Simulation summary

## ZrSn2 [Fddd], r2SCAN structure, axes a < b < c
PBEsol + Boltzmann transport with a constant relaxation time results
remark: the same calculation in r2SCAN missed its lab check on Hall coefficients for a constant mean free path; the mean Hall coefficient's sign depends on the scattering that is assumed
ordinary low-field Hall coefficient R$_H$ for B ∥ a at 295 K (negative for electrons): -1.40 ×10⁻¹⁰ m³/C
normal Hall coefficient at 295 K (low field along b, negative for n-type conduction): -2.02 ×10⁻¹⁰ m³/C
ordinary part of the weak-field Hall coefficient at 295 K for H//c (R$_H$ < 0 if electron-like): -2.02 ×10⁻¹⁰ m³/C
ordinary Hall effect (OHE) coefficient averaged over orientations at 295 K (weak field, negative for electrons): -1.81 ×10⁻¹⁰ m³/C

## orthorhombic PtSi [Pnma]
RPBE results
remark: not checked against measurements; the lattice has imaginary phonons at 295 K in one or more functionals
combined area of the spin-up and spin-down Fermi surfaces: 17.7 Å⁻²
average Fermi velocity: 7.49 ×10⁵ m/s
DOS at E$_F$: 0.244 states/(eV atom)

## gas-phase dissociation GaH3(OMe2)⁻ (in loosely held pieces) → GaH2(OMe2) + H⁻
ωB97M-V//ωB97X-D3(BJ) results
remark: not checked against measurements; the ion is at best metastable; a dipole-bound anion wouldn't show in this basis
dissociation energy (T = 0 K): 2.59 eV

## bare Co(0001) surface, reaction Hacac → acac* + H* (by O-H scission; Hacac = acetylacetone (enol)), 0.84 nm² cell, gas at 10 Pa
transition-state theory on r2SCAN+rVV10 results
remark: this method missed its lab check on sticking probabilities; with estimated vibrations
log10 of the pre-exponential factor for the reaction from the adsorbed state in s⁻¹ at 250 °C: 13.2
log10 of the rate constant from the adsorbed state in s⁻¹ at 250 °C: 7.7

## electron-induced heterolytic cleavage CF$_3$SH → CF$_2$SH⁺ + F⁻ in the gas phase, parent molecule: trifluoromethanethiol
r2SCAN-D4//ωB97X-D3(BJ) results
remark: not checked against measurements
thermochemical threshold at 0 K: 9.38 eV

## gaseous V(OH)3⁻, quartet, anion of: trihydroxovanadium
PBE0-D3(BJ)//ωB97X-D3(BJ) results
remark: the doublet is spin-contaminated, so the true gap may differ much
electronic energy of the S = 1/2 state relative to the S = 3/2 state: 0.50 eV

## low-density a-InGaZnO$_4$ (ρ = 5.24 g/cm³), In atom (neighbours O at 2.00, 2.03, 2.15 and 2.20 Å; nearest metal Zn at 3.11 Å; 2.33 Å from the defect) at an O vacancy (charge +2; the missing O was bonded to 1 In, 1 Ga and 1 Zn; nearest metals In at 2.3 Å, Zn at 2.4 Å, Ga at 2.8 Å, In at 3.1 Å and Ga at 3.4 Å)
HSE06 ΔSCF on r2SCAN geometries results
remark: not checked against measurements; a learned potential made the glass; without the cell's charged background, about 0.2 eV higher per unit of positive charge
core-electron binding energy shift ΔCEBE of In 3d from the In mean in the defect-free film: 1.33 eV

## gas-phase ion-pair formation e⁻ + Ru(Me-amd)2(CO) → Ru(Me-amd)2⁻ + CO⁺ + e⁻, Me-amd: N,N'-dimethylacetamidinato
r2SCAN-D4//ωB97X-D3(BJ) results
remark: not checked against measurements; the double hybrid and the other functionals disagree
thermochemical threshold at 0 K: 15.64 eV

## first intermediate in the aqueous cleavage of the Ge-Si bond of Ge(SiH3)(OH)2-SiH3 (a cluster model of SiGe) by F⁻, 1 further explicit water, etchant at 1 mol/L, associative path; at this point: adduct
ωB97M-V/SMD//B3LYP-D4 results
WBI(Ge–Si_leaving): 0.94
partial charge on the central Ge from IAO population analysis: 0.89 e
IAO charge q(Si) of the leaving atom: 0.41 e
Wiberg bond index of the newly formed Ge–F bond: 0.18

## Si(110) with a monolayer of H (one on each outermost Si atom), etch step F2(g) → F (on the site's neighbour H) + F (on the site's own Si), with the surface's Si-H parted, which frees HF (the first reaction of F2 near the Si-Si back bond of (*Si)(*SiH)2SiH), 1.25 nm² cell
HSE06-D3(BJ)//r2SCAN+rVV10 with a CCSD(T) cluster correction results
remark: not checked against measurements
reaction energy ΔE$_r$ (product relative to isolated reactants): -6.84 eV

## missing oxygen atom in amorphous In-Zn oxide with an In-to-Zn atomic ratio of 1:1, Fermi level at the conduction band minimum, against ½O2
DD-PBE0 results
remark: a learned potential made the glass; not checked against measurements; some of its traps are shallow in r2SCAN, and may ionise in a larger cell
standard deviation of the formation energy over sites, charge state 0: 0.37 eV

## amorphous MoO3 with 4.1 OH per nm² (a model of molybdenum's native oxide), butylphosphonic acid adsorbed, 1.46 nm² cell
transition-state theory on optB88-vdW//r2SCAN+rVV10 results
remark: not checked against measurements; one patch of a glass that a learned potential made
Arrhenius parameter E$_a$ of molecular desorption at 250 °C: 1.81 eV
lg(k$_{des}$/s⁻¹), molecular desorption, T = 150 °C: -1.4
lg(k$_{des}$/s⁻¹), molecular desorption, T = 250 °C: 2.7
lg(k$_{des}$/s⁻¹), molecular desorption, T = 350 °C: 5.5
lg(k$_{des}$/s⁻¹), molecular desorption, T = 450 °C: 7.5

## gas-phase reaction Ge(NEtMe)2 → GeH(NEtMe) + MeN=CHMe
transition-state theory on CCSD(T)//PBE0-D3(BJ) results
remark: not checked against measurements
common logarithm of the unimolecular rate coefficient in the high-pressure limit (s⁻¹), 200 °C: -3.4
common logarithm of the unimolecular rate coefficient in the high-pressure limit (s⁻¹), 300 °C: -0.3
common logarithm of the unimolecular rate coefficient in the high-pressure limit (s⁻¹), 400 °C: 1.8

## gaseous ScBr2(NH2), name: amidodibromoscandium
PBE0-D3(BJ)//ωB97X-D3(BJ) results
remark: not checked against measurements
vertical ionisation energy (VIE): 9.96 eV
AIE: 9.22 eV
VEA: 1.05 eV
adiabatic electron affinity: 1.26 eV
VDE of the anion: 1.48 eV

## isolated W adatom on a pseudomorphic Zn monolayer on Cu(111)
PBEsol results
remark: not checked against measurements; the adatom is metastable, as it's lower once it enters or rearranges the surface; functionals disagree on its spin; the added element's arrangement is assumed
lowest hopping diffusion barrier: 0.501 eV

## non-crystalline Al$_2$O$_3$ layer over a non-crystalline In$_3$GaZn$_2$O$_8$ underlayer, Ga atom (bonded to 4 O at 1.84 to 1.91 Å; 3.1 Å into the amorphous In3GaZn2O8 from the interface) in a stack
HSE06 ΔSCF results
remark: atoms' shifts narrowly missed their lab check; one small model of the interface
Ga 2p CLS vs. mean BE inside a-In$_3$GaZn$_2$O$_8$: -0.50 eV